Simulation summary

r²SCAN+rVV10 run on C6H9Br2IN2 (P-1) finished: modulus of rigidity = 4.7 GPa, E-modulus = 12.6 GPa, negative ratio of transverse to axial strain = 0.33, theoretical density = 2.59 g/cm^3, bulk modulus (K) = 11.8 GPa, universal anisotropy factor AU = 4.1
r²SCAN run on AgF6Na2Pb (R3) finished: CIE L* = 12, colour parameter a* = 5, CIELAB b* = -20, C* = 20
r²SCAN run on Ac2O6PtZn (P21/c) finished: 5f-projected electron count per Ac site in the occupied bands = 0.4, mean energy of the filled actinium 5f states measured from the valence band edge = -3.05 eV, 2p-projected electron count per O site in the occupied bands = 4.9, mean energy of the filled oxygen 2p states measured from the valence band edge = -2.88 eV
r²SCAN run on Co3Ni (Pmmn) finished: worst-axis resistivity scaling figure of merit ρ0 × λ = 10.1 ×10⁻¹⁶ Ω m², charge-current spin polarization Pj = 72 %
r²SCAN+rVV10 run on indium(III) selenide (Cc) finished: 5s-projected electron count per In site in the occupied bands = 1.0, mean energy of the filled indium 5s states measured from the valence band edge = -6.07 eV, 5p-projected electron count per In site in the occupied bands = 1.6, 4p-projected electron count per Se site in the occupied bands = 4.5, mean energy of the filled selenium 4p states measured from the valence band edge = -2.43 eV
r²SCAN run on Ag5Ga3 (P-4m2) finished: ε″ (interband, 0.5 eV) = 100, ε″ (interband, 0.75 eV) = 75, ε″ (interband, 1 eV) = 70, ε″ (interband, 1.25 eV) = 38, ε″ (interband, 1.5 eV) = 27, ε″ (interband, 2 eV) = 18
r²SCAN run on Cu2Hf2Ni5 (C2/m) finished: smallest copper–copper separation d_min = 2.30 Å, minimum nickel–copper bond distance d_min = 2.36 Å, smallest nickel–nickel separation d_min = 2.38 Å, minimum hafnium–nickel bond distance d_min = 2.64 Å
r²SCAN run on Dy3Cu4Ge4 (Immm) finished: minimum copper–germanium bond distance d_min = 2.47 Å, minimum dysprosium–germanium bond distance d_min = 2.92 Å